First-principles data

1. La4Y2Ge3Se3 (Cm): HISS (remark: doubtful: it includes the strain energy of another functional's geometry) energy relative to the C2/m order -4.259 meV/atom
2. K3Na2AuO2Te (P-4m2): DFT-HSE06 calculated band gap 2.65 eV